DFT results

ordered W0.75Mo0.25Se0.25S1.25Te0.5 (space group Pm) was studied in DFT (PBE), where its hole effective mass m_h* harmonically averaged over directions equals 0.934 m_e. Within DFT (PBE), the Li2AgPb(110) surface (space group F-43m) (9.4 Å slab) (remark: doubtful: it includes the strain energy of another functional's geometry) is found to have a surface energy σ of 0.56 J/m². Within PET-OMAD-S (machine-learned potential), CsAg2I3 (space group Cmcm) is found to have a polycrystalline shear modulus in the Voigt-Reuss-Hill approximation of 5.18 GPa, a polycrystalline Young's modulus (Hill) of 13.30 GPa, a Poisson's ratio ν_H in the Hill approximation of 0.285, a longitudinal wave velocity of the polycrystalline aggregate of 1.821 km s⁻¹, a transverse sound velocity v_t of the polycrystalline aggregate of 0.998 km s⁻¹ and an elastic-constant Debye temperature T_D of 97.81 K. Within DFT (PBEsol), ordered Zr0.25Ti1.75N (space group Amm2) is found to have a density of states N(E) averaged over approximately E_F ± 0.4 eV of 0.528 states/eV per atom.